Computed values

S at the Σ3 (111)[1-10] symmetric tilt grain boundary in fcc Cu, most stable interstitial site, one solute atom per 0.66 nm²
functional: DFT (r2SCAN)
remark: this method missed its lab check
segregation energy from a substitutional site in bulk Cu (negative if bound): 1.87 eV

amorphous In-Ga-Zn-O (In:Ga:Zn = 4:1:1), O atom (neighbours Ga at 1.81 Å (which has 4 O), In at 2.18 Å (6 O), In at 2.20 Å (5 O); 2.52 Å from the defect) at an O vacancy (charge +2; the missing O was bonded to 3 In and 1 Ga; nearest metals In at 2.2 Å, Ga at 2.2 Å, In at 2.4 Å, In at 2.7 Å and Zn at 3.0 Å)
functional: LAK on r2SCAN geometries
remark: such values missed their lab check; a learned potential made the glass; includes a lasting rearrangement of the glass
quadrupole coupling C_Q of ¹⁷O: 5.55 MHz
field-gradient asymmetry η: 0.31

otherwise hydrogen-covered silicon (001)-(2×1) surface with SB steps in the rebonded configuration, reaction GeH4(g) → GeH3* + H* (dissociative adsorption) at two neighbouring rebonded atoms at a step's foot (bare Si and bare Si), 4.73 nm² supercell
functional: HSE06-D3(BJ)//r2SCAN+rVV10
remark: r2SCAN+rVV10 missed its lab check on barriers; other bonds change too; the product isn't quite the equation's
reverse barrier: 1.12 eV

Nb at a Σ = 13 (510)[001] symmetric tilt GB in body-centred cubic Mo, Mo substitutional site, 3.5 Å off the boundary plane, 1 solute/0.76 nm²
functional: DFT (r2SCAN)
remark: this method missed its lab check
segregation energy from a substitutional site in bulk Mo (negative if bound): -0.02 eV

InGaZnO4 (P2/m), Sn on In's site next to a vacancy of Zn, Ga and Zn ordered in rows, charge 0, spin 1/2, on the In site with 6 O at a mean 2.19 Å, about C1 symmetry, nucleus: Zn with 4 O at 1.97 to 1.99 Å, 1.99 Å from the atom with the most spin
functional: DD-PBE0 on HSE06 geometries
remark: this charge is never the stable one
quadrupole coupling eQVzz/h of ⁶⁷Zn: 10.8 MHz
net spin on the atom (in its Voronoi cell): 0.001 electrons

amorphous In-Ga-Zn-O (In:Ga:Zn = 4:2:3), O atom (of a hydroxyl; neighbours In at 2.22 Å (which has 6 O), In at 2.29 Å (6 O), In at 2.36 Å (7 O); H at 0.971 Å; 0.97 Å from the defect) at interstitial H (charge +1; as a hydroxyl; nearest metals In at 2.7 Å, Ga at 2.7 Å, In at 2.8 Å, In at 2.8 Å and Ga at 3.2 Å)
functional: HSE06 on r2SCAN geometries
remark: such values missed their lab check; a learned potential made the glass
quadrupole coupling C_Q of ¹⁷O: -6.63 MHz
field-gradient asymmetry η: 0.19

scission of surface-bound CH2OH into surface-bound CH2 and OH on the Al/Ir termination of IrAl(110)
functional: harmonic transition-state theory on optB88-vdW//rev-vdW-DF2
remark: the same calculation in rev-vdW-DF2 missed its lab check on barriers
log10 of the forward rate constant in s⁻¹ (200 °C): 9.3
log10 of the forward rate constant in s⁻¹ (300 °C): 10.0
log10 of the forward rate constant in s⁻¹ (400 °C): 10.5
log10 of the backward rate constant in s⁻¹ (300 °C, per site at unit coverages): 6.7

bare (0001)-oriented cobalt surface, surface Co atom (bonded to 9 Co, and to O of the adsorbate; 0.1 Å above the adsorbate-free surface's top heavy atom; one of 5 alike) beside the adsorbed product of the step MoO2Cl2 → MoOCl2* + O*, surface concentration Γ = 1.19 nm⁻²
functional: r2SCAN on r2SCAN+rVV10 geometries
remark: the product may have lower forms
Bader charge of Co (ground state): 0.26 e
Bader charge of Co (with the core hole, counting its charge): 0.10 e
local spin moment of Co (ground state): 1.88 μB
local spin moment of Co (with the core hole): 0.56 μB
range of the initial-state Co 2p3/2 shifts over the like atoms (highest less lowest): 0.22 eV

m-ZrO2(-111) hydroxylated with 4.5 bridging OH nm⁻², reaction O-H* + MoOCl4 → O-MoOCl3* + HCl, surface cell area 1.33 nm²
functional: HSE06-D3(BJ)//r2SCAN+rVV10
remark: not checked against measurements
reaction energy (from the separated reactants to the separated products): -2.69 eV

CH2CH2OH* → CH2CHOH* + H* on W(110)
functional: rev-vdW-DF2
C-H distance in the transition state (breaking bond): 1.41 Å
magnitude of the transition state's imaginary frequency (rigid slab): 850 cm-1
net Bader charge on the adsorbate in the transition state: -0.72 e
zero-point correction to the forward barrier: -0.18 eV

Al(CH3)BrCl adsorbate on Al3Ti(110), Al-terminated
functional: optB88-vdW//rev-vdW-DF2
remark: the same calculation in rev-vdW-DF2 missed its lab check on binding energies
harmonic free energy of adsorption at 10 Pa (200 °C): -0.47 eV
harmonic free energy of adsorption at 10 Pa (300 °C): -0.21 eV
harmonic free energy of adsorption at 10 Pa (400 °C): 0.06 eV

the aqueous cleavage of the Si-As bond of Si(OH)3-AsH2 (a cluster model of arsenic-doped silicon) by HF, 3 further explicit waters, etchant at 1 mol/L, an alternative to the lowest path found, associative path
functional: ωB97M-V/C-PCM//B3LYP-D4
remark: this method missed its lab check
Gibbs energy barrier at 25 °C (largest rise from the reactants or any minimum reached first): 64.3 kJ/mol

α-quartz SiO2(0001) with 9.7 geminal silanols per nm², etch step (*O)SiF3 + NH3(g) → *OH + SiF3(NH2)(g) (NH3 breaking the last Si-O back bond; once the site has reacted with 1 HF), 1.44 nm² cell
functional: HSE06-D3(BJ)//r2SCAN+rVV10 with a CCSD(T) cluster correction
remark: not checked against measurements
adsorption energy before reaction (negative if bound): -0.76 eV
reaction energy (from the separated reactants to the separated products): 0.88 eV
reaction energy (from the separated reactants to the adsorbed products, before desorption): 0.07 eV

TiHCl2⁺ + H dissociation channel of the isolated, rearranged TiH2Cl2⁺ ion
functional: ωB97M-V//ωB97X-D3(BJ)
remark: not checked against measurements; a ground state's spin is unsure
dissociation energy at 0 K: 3.13 eV

distorted form of the adsorbate-free c-TaN(100) surface, F atom (bonded to Mo; 3.4 Å above the adsorbate-free surface's top heavy atom) of intact adsorbed MoF6, surface concentration Γ = 0.65 nm⁻²
functional: RPBE ΔSCF on r2SCAN+rVV10 geometries
remark: not checked against measurements; the thin slab distorts; the surface is metastable, as it has a lower form; the slab is probably too thin, so it may be 0.4 eV off; at best metastable, as a reacted form is lower
core-level F 1s binding-energy shift (relative to F bonded to Mo in gaseous MoF6, after adding the adsorbate-free surface's work function): -6.85 eV

otherwise H-covered GaN(0001)-2×2 with N adatoms, reaction Cl* → Cl(g) (desorption of a radical) at a surface Ga atom, 1.05 nm² cell
functional: HSE06-D3(BJ)//r2SCAN+rVV10
remark: not checked against measurements
desorption energy: 5.11 eV

an isolated pair of neutral Li and Lu atoms, lowest electronic state found, head-on collision, by centre-of-mass energy
functional: scalar-relativistic MP2
remark: not checked against measurements
distance of closest approach (at 1 eV): 2.089 Å
distance of closest approach (at 3 eV): 1.689 Å
distance of closest approach (at 10 eV): 1.303 Å
distance of closest approach (at 30 eV): 1.019 Å
distance of closest approach (at 100 eV): 0.737 Å
distance of closest approach (at 300 eV): 0.525 Å

C sitting interstitially at the (101) twin boundary in TiSi2 (C54 structure), one solute atom per 0.80 nm², Miller indices for the setting with short a, intermediate b and long c
functional: DFT (r2SCAN)
remark: not checked against measurements
segregation energy from an interstitial site in bulk TiSi2 (negative if bound) (most stable site): -1.05 eV

CH2N(ads) → CH2(ads) + N(ads) on Ni-terminated δ-Ni2Si(100) (axes b < a < c)
functional: harmonic transition-state theory on RPBE//rev-vdW-DF2
log10 of the forward rate constant in s⁻¹ (200 °C): -3.6
log10 of the forward rate constant in s⁻¹ (300 °C): -0.9
log10 of the forward rate constant in s⁻¹ (400 °C): 1.1
log10 of the backward rate constant in s⁻¹ (300 °C, per site at unit coverages): 5.5

Cl interstitial in amorphous In-Ga-Zn-O (In:Ga:Zn = 1:3:2), three-coordinate chloride site when q = -1, r(Ga–Cl) = 2.39 Å, r(Zn–Cl) = 2.49 and 2.64 Å, E_C − E_F = 0, ½Cl2 reference state
functional: HISS
remark: a learned potential made the glass; not checked against measurements; one site in one model
formation energy (charge -1): -1.49 eV

cleavage of the Si–Ge bond by aqueous H2F3⁻ in the SiH2(GeH3)-GeH3 cluster model of SiGe, microsolvated by 3 extra waters, 1 mol/L etchant, associative route
functional: r2SCAN-D4/SMD//B3LYP-D4
remark: this method missed its lab check; ωB97M-V's barriers for Ge and SiGe are far above those from measured etch rates
Gibbs energy barrier at 25 °C (largest rise from the reactants or any minimum reached first): 87.9 kJ/mol
log10 of the Eyring rate per bond in s⁻¹ (25 °C, 1 mol/L of etchant): -2.6

scission of surface-bound CH2NH2 into surface-bound CH2 and NH2 on the Al/Co termination of CoAl(110)
functional: RPBE//rev-vdW-DF2
activation barrier from the adsorbed reactant: 0.71 eV

YAl3N4 (No. 8), Fe-for-Al substitution (FeAl), ordered-alloy cell, site 2a, N coordination number 4, mean interatomic distance to these N atoms 1.96 Å
functional: r2SCAN with HSE06 band edges
remark: this method missed its lab check
lowest stable charge: -1 e

gas-phase dissociative electron attachment e⁻ + MeNHNH2 → N2H3 + CH3⁻, parent molecule: methylhydrazine
functional: ωB97M-V//ωB97X-D3(BJ)
remark: not checked against measurements
thermochemical threshold energy at 0 K: 2.70 eV

baddeleyite-type hafnium(IV) oxide, Tc atom occupying a Hf lattice site, net spin 2 μB at charge +1 and 3 μB at charge 0
functional: HISS
remark: such values missed their lab check
emission width at 0 K (electron capture at charge +1): 0.62 eV

tetragonal (P42/nmc) Hf0.5Zr0.5O2 with Mg on 6.25% of the cation sites and compensating vacancies on 3.12% of the O sites, clamped to the polar phase's (001) plane at 0% biaxial strain, in its own lowest orientation, one quasi-random Hf15Zr15Mg2O62 cell
functional: DFT (r2SCAN)
remark: not checked against measurements; the tetragonal cell is distorted, and is tetragonal only on average
shortest edge of the pseudocubic cell: 5.056 Å
middle edge of the pseudocubic cell: 5.077 Å
longest edge of the pseudocubic cell: 5.236 Å

Ru (P63/mmc), dissolved Ni
functional: RPBE on r2SCAN geometries
remark: the same calculation in r2SCAN missed its lab check on differences between solutes
equilibrium activation energy of diffusion by vacancies, from its most stable site: 4.42 eV

dissociation of adsorbed CNH into CN* and H* on Si-terminated NiSi2(111)
functional: RPBE//rev-vdW-DF2
activation barrier from the adsorbed reactant: 0.49 eV

O-terminated TiN(111) (1 ML of O on the sites of the next N layer, with H on one third of the O atoms), surface O atom (bonded to H and 3 Ti; donating an H bond to Br; level with the adsorbate-free surface's top heavy atom) beside reacted HBr (split into Br (with no bond to the surface) and H (on O)), surface concentration Γ = 1.08 nm⁻²
functional: PBEsol ΔSCF on r2SCAN+rVV10 geometries
remark: its lab check passed, but had no case like this; an idealized termination; other products may be lower
core-level O 1s binding energy (from the Fermi level, calibrated to one measured line): 531.49 eV

ZrCl3 (No. 193)
functional: rev-vdW-DF2
remark: has imaginary modes; open d shells are described poorly without a U; only collinear orders in a small cell were searched
net magnetic moment per formula unit: 0.13 μB
largest atomic moment: 0.10 μB

gaseous IrClBr, name: bromochloroiridium
functional: CCSD(T)//ωB97X-D3(BJ)
remark: not checked against measurements; a ground state's spin is unsure
adiabatic ionization energy: 9.80 eV

substitutional defect N_S in an unsupported 1T-PtS2 sheet one monolayer thick
functional: r2SCAN+rVV10
most stable charge with Fermi level in mid gap: 0.00 e